First-principles data

a bilayer of GaSe-type In2SeTe (Se-In-In-Te from the bottom) in AbbA AbbA stacking (atomic planes listed from the bottom, A/B/C for anions and a/b/c for cations) was studied in r2SCAN+rVV10 (remark: not checked against measurements), where its total energy relative to the AbbA BccB-stacked bilayer equals 93.88 meV per unit cell, its van der Waals gap (distance between facing atomic planes) equals 4.052 Å and its out-of-plane potential difference (top minus bottom, in vacuum) equals 578.7 mV.
Within rev-vdW-DF2, a parallel bilayer of GaSe-type AlS on GaS midway between AbbA BccB and AbbA CaaC stacking (sites lettered from the bottom, anions in capitals, strained to a common lattice) (remark: not checked against measurements) is found to have a total energy relative to the AbbA BccB-stacked bilayer of 12.66 meV per unit cell, a van der Waals gap (distance between facing atomic planes) of 3.262 Å and an out-of-plane potential difference (top minus bottom, in vacuum) of 24.6 mV.